{"formula": "RuFeLa", "sg": "Imma", "xc": "DFT (r2SCAN)", "atomic volume [Å3/atom]": 18.5}
{"formula": "Sr10Fe5WMo4O30", "sg": "P-1", "xc": "r2SCAN+U shifted to the HSE06 gap", "calculated absorption onset relative to the band gap [eV]": 0.46, "absorption threshold for vertical transitions at α = 10 μm⁻¹ [eV]": 1.14, "linear absorption coefficient (direct transitions, 589 nm) [per μm]": 2.6, "ideal solar cell efficiency η (thickness L = 0.5 μm, direct absorption) [%]": 14.0}
{"formula": "AsN4S4F5", "sg": "P21/m", "xc": "r2SCAN+rVV10", "main component Vzz of the EFG tensor at As [×10²¹ V/m²]": -2.53, "asymmetry parameter of the electric field gradient at As": 0.03, "As quadrupolar coupling magnitude [MHz]": 19.1, "highest As NQR frequency [MHz]": 9.53}
{"formula": "Tl3SmSc2Te6", "sg": "C2/m", "xc": "hybrid DFT (HSE06)", "remark": "4f levels left out", "calculated direct band gap [eV]": 1.24}